Calculated properties

Calculations on CaTiN$_2$ (P4/nmm, No. 129) with r2SCAN yield a D$_{calc}$ of 3.582 g/cm³, a mean nearest-neighbour (NN) spacing of 2.011 Å, a cell length a of 3.779 Å, a c-axis lattice parameter of 7.528 Å and a mean Ti-site bond distance (CN = 5) of 1.978 Å. With r2SCAN, we obtain for AlB3Sb3As (Cm) a D$_{calc}$ of 5.335 g/cm³, a mean nearest-neighbour (NN) spacing of 2.242 Å, a cell length a of 12.62 Å, a b-axis length of 3.763 Å, a c-axis lattice parameter of 6.645 Å and a β (conventional cell) of 99.78 degrees. With r2SCAN, we obtain for ordered Mg$_{0.75}$Hg$_{0.25}$O (R$\bar{3}$m, No. 166) a D$_{calc}$ of 6.672 g/cm³, a mean nearest-neighbour (NN) spacing of 2.147 Å, a cell length a of 3.056 Å, a c-axis lattice parameter of 31.16 Å and a mean Hg-site bond distance (CN = 6) of 2.431 Å. Calculations on HfRhP (P$\bar{6}$2m, No. 189) with r2SCAN yield a D$_{calc}$ of 11.49 g/cm³, a mean nearest-neighbour (NN) spacing of 2.504 Å, a cell length a of 6.451 Å, a c-axis lattice parameter of 3.757 Å and a mean Hf-site bond distance (CN = 11) of 2.826 Å. With r2SCAN, we obtain for Ta2WMo3 (P4/mmm) a D$_{calc}$ of 14.10 g/cm³, a mean nearest-neighbour (NN) spacing of 2.758 Å, a cell length a of 3.196 Å, a c-axis lattice parameter of 9.612 Å and a mean W-site bond distance (CN = 8) of 2.742 Å. Calculations on AlAu$_3$ (Pm$\bar{3}$m, No. 221) with r2SCAN yield a D$_{calc}$ of 15.26 g/cm³, a mean nearest-neighbour (NN) spacing of 2.876 Å, a cell length a of 4.067 Å and a mean Au-site bond distance (CN = 12) of 2.876 Å. Calculations on Pd$_3$Cu$_2$Ag (P$\bar{3}$m1, No. 164) with r2SCAN yield a D$_{calc}$ of 10.76 g/cm³, a mean nearest-neighbour (NN) spacing of 2.599 Å, a cell length a of 4.308 Å, a c-axis lattice parameter of 5.325 Å, a mean separation ⟨d⟩ between copper and its 8 closest neighbors of 2.630 Å and a mean separation ⟨d⟩ between silver and its 8 closest neighbors of 2.691 Å. With r2SCAN+D3(BJ), we obtain for indium monosulfide (C2/m, No. 12) a D$_{calc}$ of 4.661 g/cm³, a mean nearest-neighbour (NN) spacing of 2.533 Å, a cell length a of 16.74 Å, a b-axis length of 3.854 Å, a c-axis lattice parameter of 9.835 Å and a β (conventional cell) of 98.29 degrees. In experiments on InS (orthorhombic, Pnnm), the density is 5.2 g/cm³ (298 K). Calculations on ScSb$_3$Se$_2$Te$_4$ (R3m, No. 160) with r2SCAN+D3(BJ) yield a D$_{calc}$ of 5.980 g/cm³, a mean nearest-neighbour (NN) spacing of 2.928 Å, a cell length a of 4.147 Å, a c-axis lattice parameter of 60.32 Å and a mean Sc-site bond distance (CN = 6) of 2.859 Å. With r2SCAN, we obtain for AuRhO$_2$ (R$\bar{3}$m, No. 166) a D$_{calc}$ of 10.81 g/cm³, a mean nearest-neighbour (NN) spacing of 2.053 Å, a cell length a of 3.100 Å, a c-axis lattice parameter of 18.38 Å and a mean Rh-site bond distance (CN = 6) of 2.049 Å. Calculations on Ga2SbP (P-4m2) with HSE06 yield a D$_{calc}$ of 4.969 g/cm³, a mean nearest-neighbour (NN) spacing of 2.472 Å, a mean separation ⟨d⟩ between phosphorus and its 4 closest neighbors of 2.428 Å and a mean separation ⟨d⟩ between antimony and its 4 closest neighbors of 2.602 Å. With r2SCAN, we obtain for Cs$_3$LaY$_2$S$_6$ (Cm, No. 8) a D$_{calc}$ of 4.125 g/cm³, a mean nearest-neighbour (NN) spacing of 2.958 Å, a cell length a of 7.201 Å, a b-axis length of 12.47 Å, a c-axis lattice parameter of 8.488 Å and a β (conventional cell) of 106.4 degrees. Calculations on Ba$_2$IrCu (R3m, No. 160) with r2SCAN yield a D$_{calc}$ of 6.223 g/cm³, a mean nearest-neighbour (NN) spacing of 2.887 Å, a cell length a of 4.389 Å, a c-axis lattice parameter of 25.45 Å and a mean Ir-site bond distance (CN = 3) of 2.534 Å. Calculations on ordered SnS$_{0.6}$Se$_{0.4}$ (C2/m, No. 12) with r2SCAN yield a D$_{calc}$ of 5.500 g/cm³, a mean nearest-neighbour (NN) spacing of 2.890 Å, a cell length a of 13.78 Å, a b-axis length of 4.167 Å, a c-axis lattice parameter of 10.23 Å and a β (conventional cell) of 119.4 degrees. Calculations on AgHg$_2$GaSe$_4$ (I$\bar{4}$2m, No. 121) with r2SCAN yield a D$_{calc}$ of 6.837 g/cm³, a mean nearest-neighbour (NN) spacing of 2.517 Å, a cell length a of 6.093 Å, a c-axis lattice parameter of 11.71 Å and a mean Hg-site bond distance (CN = 4) of 2.675 Å. Calculations on BiSb$_3$S$_4$Te$_2$ (Cm, No. 8) with rVV10 yield a D$_{calc}$ of 5.610 g/cm³, a mean nearest-neighbour (NN) spacing of 2.847 Å, a cell length a of 19.21 Å, a b-axis length of 4.136 Å, a c-axis lattice parameter of 7.190 Å and a β (conventional cell) of 97.17 degrees. Calculations on rubidium arsenide (Fm$\bar{3}$m, No. 225) with PBEsol yield a D$_{calc}$ of 3.721 g/cm³, a mean nearest-neighbour (NN) spacing of 3.635 Å, a cell length a of 8.394 Å and a mean Rb-site bond distance (CN = 8) of 3.635 Å. With r2SCAN, we obtain for MgSn$_2$Zn$_4$O$_7$ (R3m, No. 160) a D$_{calc}$ of 5.660 g/cm³, a mean nearest-neighbour (NN) spacing of 2.010 Å, a cell length a of 3.249 Å, a c-axis lattice parameter of 61.16 Å and a mean Sn-site bond distance (CN = 4) of 2.311 Å. With r2SCAN, we obtain for LiTlZrF6 (P312) a D$_{calc}$ of 4.506 g/cm³, a mean nearest-neighbour (NN) spacing of 2.108 Å, a cell length a of 5.414 Å, a c-axis lattice parameter of 6.047 Å and a mean Zr-site bond distance (CN = 6) of 2.017 Å. Calculations on K$_2$CdSiS$_4$ (C2, No. 5) with r2SCAN yield a D$_{calc}$ of 2.739 g/cm³, a mean nearest-neighbour (NN) spacing of 2.460 Å, a cell length a of 10.07 Å, a b-axis length of 8.302 Å, a c-axis lattice parameter of 7.119 Å and a β (conventional cell) of 135.0 degrees. Calculations on Cs2Na2Mg4As3P (I4mm) with r2SCAN yield a D$_{calc}$ of 3.207 g/cm³, a mean nearest-neighbour (NN) spacing of 2.924 Å, a cell length a of 6.301 Å, a c-axis lattice parameter of 17.34 Å, a mean separation ⟨d⟩ between phosphorus and its 4 closest neighbors of 2.661 Å and a mean separation ⟨d⟩ between arsenic and its 4 closest neighbors of 2.687 Å. With r2SCAN, we obtain for ScTiNO$_2$ (I2$_1$2$_1$2$_1$, No. 24) a D$_{calc}$ of 4.290 g/cm³, a mean nearest-neighbour (NN) spacing of 1.993 Å, a cell length a of 5.210 Å, a b-axis length of 5.421 Å, a c-axis lattice parameter of 7.611 Å and a mean Sc-site bond distance (CN = 5) of 2.153 Å. With r2SCAN, we obtain for chromium monogermanide (P2$_1$3, No. 198) (biaxial ε$_∥$ = +0.5%, (001) plane) a D$_{calc}$ of 7.387 g/cm³, a mean nearest-neighbour (NN) spacing of 2.473 Å, a minimum first-shell coordination distance d$_{min}$ of Ge of 2.473 Å, a longest Ge–neighbour distance in the first coordination sphere of 2.991 Å and an ε$_⊥$ (normal to the (001) plane) of -0.238 %. With r2SCAN, we obtain for NaLi$_2$YSb$_2$ (P$\bar{3}$m1, No. 164) a D$_{calc}$ of 4.485 g/cm³, a mean nearest-neighbour (NN) spacing of 2.866 Å, a cell length a of 4.622 Å, a c-axis lattice parameter of 7.390 Å and a mean Sb-site bond distance (CN = 3) of 2.768 Å. Calculations on Ga6ScAlO12 (R-3) with r2SCAN yield a D$_{calc}$ of 5.652 g/cm³, a mean nearest-neighbour (NN) spacing of 1.901 Å, a cell length a of 8.467 Å, a c-axis lattice parameter of 9.686 Å, a mean separation ⟨d⟩ between scandium and its 6 closest neighbors of 2.068 Å and a mean separation ⟨d⟩ between aluminum and its 6 closest neighbors of 1.892 Å. With r2SCAN, we obtain for BaAuGa$_3$ (I4mm, No. 107) a D$_{calc}$ of 7.977 g/cm³, a mean nearest-neighbour (NN) spacing of 2.810 Å, a cell length a of 4.525 Å, a c-axis lattice parameter of 11.05 Å and a mean radius of the first coordination shell around the gallium site of 2.683 Å. Calculations on KAgZnSeS (P$\bar{1}$, No. 2) with r2SCAN yield a D$_{calc}$ of 4.181 g/cm³, a mean nearest-neighbour (NN) spacing of 2.570 Å, a cell length a of 5.815 Å, a b-axis length of 6.565 Å, a c-axis lattice parameter of 7.401 Å and a mean Zn-site bond distance (CN = 4) of 2.436 Å. Calculations on AgCuCdSnSeS$_3$ (P1, No. 1) with r2SCAN yield a D$_{calc}$ of 5.084 g/cm³, a mean nearest-neighbour (NN) spacing of 2.401 Å, a cell length a of 5.639 Å, a b-axis length of 5.653 Å, a c-axis lattice parameter of 7.112 Å and a mean separation ⟨d⟩ between selenium and its 4 closest neighbors of 2.584 Å. Calculations on Ba4AsSe2I (P2/m) with HSE06 yield a D$_{calc}$ of 4.857 g/cm³, a mean nearest-neighbour (NN) spacing of 3.309 Å, a cell length a of 8.239 Å, a b-axis length of 4.785 Å, a c-axis lattice parameter of 8.324 Å and a β (conventional cell) of 108.7 degrees. With r2SCAN, we obtain for CaGa2Te4 (P-42m) a D$_{calc}$ of 4.430 g/cm³, a mean nearest-neighbour (NN) spacing of 2.707 Å, a cell length a of 5.985 Å, a c-axis lattice parameter of 7.219 Å and a mean Ca-site bond distance (CN = 4) of 3.048 Å. With r2SCAN, we obtain for Li$_2$BeZnSb$_2$ (P$\bar{4}$m2, No. 115) a D$_{calc}$ of 4.643 g/cm³, a mean nearest-neighbour (NN) spacing of 2.666 Å, a cell length a of 4.379 Å, a c-axis lattice parameter of 6.188 Å and a mean Be-site bond distance (CN = 4) of 2.634 Å. With r2SCAN, we obtain for BaAl$_2$SnO$_6$ (R$\bar{3}$, No. 148) a D$_{calc}$ of 4.737 g/cm³, a mean nearest-neighbour (NN) spacing of 1.991 Å, a cell length a of 5.100 Å, a c-axis lattice parameter of 18.96 Å and a mean separation ⟨d⟩ between aluminum and its 3 closest neighbors of 1.893 Å.